Calculated properties

vdW-DF2 predicts that SiH2(NEt2)2 adsorbed on bare Mo(110) (molecular adsorbate, areal density 0.65 nm⁻²) (remark: at best metastable, as a reacted form is lower in r2SCAN+rVV10) has a shortest bond from adsorbate Si to surface Mo of 2.62 angstrom.